Simulation summary

compound & space group & case & method & remark & C–P distance to the 2 nearest P neighbors [Å] & harmonic carbon–phosphorus stretch constant for the 2 closest phosphorus atoms [eV/Å²] & d(C–Ga) to the closest Ga atom [Å] & spring constant for stretching between carbon and the closest gallium atom [eV/Å²] \\
\hline
zinc blende GaP & #216 & C interstitial, charge state +1, 1 unpaired electron & PBEsol & from a small supercell, whose images affect the defect strongly & 1.76 & 16.1 & 1.92 & 14.6 \\